First-principles data

Rb2OsF6 (Fm-3m), neutral F self-interstitial (F_{i}), simulation box of 36 atoms; OFR2; DOS within ~0.4 eV of EF: 0.365 states/eV per atom; spin polarisation of the electronic states near the Fermi level: -85.12 %; net spin magnetization integrated over the cell: 7 Bohr magnetons; maximum local spin moment: 1.686 Bohr magnetons
ZrTiNbSb (I4/mmm); DFT-PBEsol; polycrystalline longitudinal sound velocity: 5.325 km s⁻¹; S-wave velocity of the polycrystalline material: 2.894 km s⁻¹; θD from the mean sound velocity: 360.0 K
(11-20) TlCrVI6 surface (P312), 14.2 Å thick; DFT-r2SCAN; EA: 5.1 eV
(11-20) Mo2GaC surface (R3m), 9.0 Å thick; DFT-r2SCAN; DOS within ~0.2 eV of EF: 0.717 states/eV per atom